Simulation summary

Zr2Ba3S4Te3 (I4mm, tetragonal) by PET-OMAD-S (machine-learned potential) (remark: without LO-TO splitting) => maximum zone-center phonon frequency (no LO-TO splitting) 418 cm⁻¹
In3GaS4, sheet, +1% biaxial strain in its plane by r2SCAN => calculated minimum direct energy gap 2.360 eV